## BaAg2GeS2Te2 (C2)
HSE06 results
mean Ge-site bond distance (CN = 2): 2.215 Å

## lanthanum yttrium germanide LaYGe2 (Amm2, orthorhombic)
r2SCAN results
remark: doubtful: two programs disagree under PBEsol
mean Ge-site bond distance (CN = 2): 2.702 Å